- orthorhombic C2 Ge1 Si7 (space group Imm2): r²SCAN electronic DOS in a window of about ±0.2 eV centered on the Fermi energy 0.046 states/eV per atom